Simulation summary

Compound  Symmetry  System  Functional  Result  experiment
Y5Fe2O12  C2, no. 5  -  r2SCAN+U  density 5.17 g/cm³; energy above competing phases 18 meV/atom  -
Cd2VO3(PO4)  P2_1/m, no. 11  -  r2SCAN+U  shear modulus 36 GPa; Young's modulus 97 GPa  -
V3Cr2B2C3  Cmmm, no. 65  -  r²SCAN  energy of formation -0.54 eV/atom  -
Sm(OH)S·H2O  Cm, no. 8  -  vdW-DF-cx  volume 12.4 Å³/atom  -
TcI2Cl2  P2/c, no. 13  -  r²SCAN  largest atomic moment 1.92 μB; magnetisation 0.00 T; lead of parallel spins over the best other order -29 meV per magnetic atom  -
CsBaICl2  Pnma, no. 62  -  PBE  density 3.68 g/cm³; energy above competing phases 51 meV/atom; cohesive energy 3.51 eV/atom  -
AuVF7  Cm, no. 8  -  r2SCAN+U  net moment 0.00 μB/atom  -
Sr3Sc2O5Cl2  Cmmm  -  HSE06  calculated least direct gap 5.64 eV; density 3.66 g/cm³; energy above competing phases 16 meV/atom  -
Rb2MoSe4  Pnma, no. 62  compare: mixture  RPBE  volume in RPBE 40.97 Å³ per atom; formation energy in RPBE -0.843 eV per atom  -
K2MnS6  R-3  transition: Néel  PBE force theorem, mean field  mean-field Néel temperature by the force theorem 380 K  -
ErNiAl4  Cmcm, no. 63  -  r²SCAN  energy of formation -0.58 eV/atom  -
Tl2PdF6  Fm-3m, no. 225  -  DD-r2SCANH with spin-orbit coupling  calculated band gap 4.67 eV  -
TaRhPt  Imm2  -  r²SCAN  bulk modulus 263 GPa  -
Y3CrO6  R-3, no. 148  -  r2SCAN+U  calculated least direct gap 3.35 eV  -
Fe8Co7Rh3  P4/mbm  -  r²SCAN  density 8.96 g/cm³; energy above competing phases 15 meV/atom; cohesive energy 5.00 eV/atom; states at Fermi level 0.52 per eV per atom  -
CoI2  Pnnm, no. 58  -  r2SCAN+U+rVV10  energy of formation -0.21 eV/atom  CoI2 (CdI2 type, P-3m1): formation enthalpy -0.304 eV/atom (298 K)
β-tridymite SiO2  P6_3/mmc, no. 194  -  HSE06  energy of formation -2.92 eV/atom  SiO2 (quartz α): formation enthalpy -910.9 kJ/mol
Li3V5O8  R-3m  -  r²SCAN  volume 8.9 Å³/atom  -
Sc4Ru3Cu4Zn7  P4/mmm, no. 123  -  r²SCAN  shear modulus 52 GPa; Young's modulus 136 GPa  -
KAuF4  I4/mcm, no. 140  -  r²SCAN  net moment 0.00 μB/atom  -
ThCuGe  P63/mmc  -  r²SCAN  volume 20.9 Å³/atom  -
Fe3GaS6  P1, no. 1  -  r2SCAN+rVV10  volume 21.1 Å³/atom  -
Ba2B6O11  Fdd2  -  r2SCAN, harmonic  lowest optical phonon at Γ (negative if imaginary) by r2SCAN 52 cm⁻¹; highest phonon at Γ without the LO shift by r2SCAN 1442 cm⁻¹; lowest phonon among the waves that double the cell (negative if imaginary) by r2SCAN 30 cm⁻¹; most imaginary phonon (negative, or 0 if there is none) by r2SCAN 0 cm⁻¹; top of the phonon spectrum by r2SCAN 1443 cm⁻¹; mean phonon frequency by r2SCAN 607 cm⁻¹  -
wurtzite BeO  P63mc  -  PBE  calculated least direct gap 7.45 eV  band gap 10.6 eV